CuAcOS [P4/nmm]
functional: DFT-r2SCAN
density: 7.74 g/cm³
energy above competing phases: -20 meV/atom
cohesive energy: 5.54 eV/atom